First-principles data

[MS2] HfTiNbPd (No. 99): D(E) averaged from about 0.2 eV below to about 0.2 eV above EF = 0.830 states/eV per atom, ⟨vF⟩ = 3.928 10⁵ m/s